DFT results

Au2Li [P-3m1, #164] by DFT (PBE) => heat of formation -0.34 eV/atom